{"compound": "AgNCO", "space_group": "#160", "method": "HSE06 hybrid DFT", "calculated energy gap [eV]": 3.40}
{"compound": "Sr₂CoIn₂O₆", "space_group": "#12", "method": "PBEsol+SOC", "calculated energy gap [eV]": 0.00}
{"compound": "Hf3C2N", "space_group": "P-3m1", "method": "HSE06 hybrid DFT", "calculated energy gap [eV]": 0.00}
{"compound": "MoWFe₂As₄", "space_group": "#6", "method": "HISS", "calculated energy gap [eV]": 0.00}
{"compound": "SrGa6", "space_group": "Pm-3m", "method": "vdW-DF2", "calculated energy gap [eV]": 0.00}
{"compound": "NaGaCl3Br", "space_group": "Cm", "system": "-1.2% uniaxial strain along [010]", "method": "HSE06 hybrid DFT", "calculated energy gap [eV]": 5.36}
{"compound": "C14H8Hg2I4S6", "space_group": "P-1", "system": "+2.25% biaxial strain in the (001) plane", "method": "r2SCANh", "calculated energy gap [eV]": 2.68}
{"compound": "CdRhCl₆", "space_group": "#148", "method": "LDA+SOC", "calculated energy gap [eV]": 0.00}
{"compound": "TiTaSnS₆", "space_group": "#8", "method": "HSE06 hybrid DFT", "calculated energy gap [eV]": 0.00}
{"compound": "Zr₂SnSe₆", "space_group": "#12", "method": "DFT-LDA", "calculated energy gap [eV]": 0.21}
{"compound": "InB₃N₂As₂", "space_group": "#8", "system": "at 3 GPa", "method": "HSE06 hybrid DFT", "calculated energy gap [eV]": 0.00}
{"compound": "LiTiPb2O6", "space_group": "I4/m", "method": "LDA+U", "calculated energy gap [eV]": 0.00}
{"compound": "CSe2", "space_group": "P42/mnm", "method": "r2SCAN0", "calculated energy gap [eV]": 4.17}
{"compound": "Fe2Co2Cu5Au3", "space_group": "Cm", "method": "HSE12s", "calculated energy gap [eV]": 0.00}
{"compound": "Fe3Au2", "space_group": "P4/mmm", "method": "HSE06 hybrid DFT", "calculated energy gap [eV]": 0.00}
{"compound": "CrPt₆Sn", "space_group": "#123", "system": "on the lattice of CrRh6Sn", "method": "rVV10", "calculated energy gap [eV]": 0.00}
{"compound": "Mg₂SnSe₄", "space_group": "#227", "system": "-0.8% biaxial strain in the (001) plane", "method": "HSE06 hybrid DFT", "calculated energy gap [eV]": 0.49}
{"compound": "Rb2CdGeSe4", "space_group": "I-4", "system": "+1.5% shear strain between [100] and [001]", "method": "SOGGA11", "calculated energy gap [eV]": 2.34}
{"compound": "Rb₂MgCdF₆", "space_group": "#225", "method": "HSE06 hybrid DFT", "calculated energy gap [eV]": 7.25}
{"compound": "Ru₃Co₃Ni₂", "space_group": "#71", "method": "AM05", "calculated energy gap [eV]": 0.00}
{"compound": "C₂₈H₃₀O₂S₂", "space_group": "#2", "system": "at 4 GPa", "method": "HSE06+D3(BJ)", "calculated energy gap [eV]": 1.13}
{"compound": "BaSrAl₂F₁₀", "space_group": "#5", "system": "on the lattice of BaSrGa2F10", "method": "sX-LDA", "calculated energy gap [eV]": 8.77}
{"compound": "ZrAuPb", "space_group": "#62", "method": "MS-B86bl", "calculated energy gap [eV]": 0.00}
{"compound": "GaB₃N₂P₂", "space_group": "#6", "method": "HSE06 hybrid DFT", "calculated energy gap [eV]": 0.00}
{"compound": "Hf3TiO8", "space_group": "R-3m", "system": "at 15 GPa", "method": "DFT (PBEsol)", "calculated energy gap [eV]": 2.04}
{"compound": "In₂GaBP₄", "space_group": "#121", "system": "on the lattice of In2GaBAs4", "method": "DFT (PBEsol)", "calculated energy gap [eV]": 0.28}
{"compound": "Zn₆S₂Te₃Se", "space_group": "#1", "system": "at 4 GPa", "method": "r2SCANh", "calculated energy gap [eV]": 2.48}
{"compound": "Y₂ScAlO₆", "space_group": "#148", "method": "HSE06 hybrid DFT", "calculated energy gap [eV]": 6.02}
{"compound": "MgHg₂Be₂Se₅", "space_group": "#119", "method": "B3LYP", "calculated energy gap [eV]": 2.06}
{"compound": "Ba₃Al₂Se₆", "space_group": "#139", "method": "HSE06 hybrid DFT", "calculated energy gap [eV]": 0.00}
{"compound": "MoPt₇", "space_group": "#139", "method": "PBEsol+DMFT", "calculated energy gap [eV]": 0.00}
{"compound": "C₆H₉NO₄S", "space_group": "#14", "system": "at 2 GPa", "method": "HSE06+D3", "calculated energy gap [eV]": 4.78}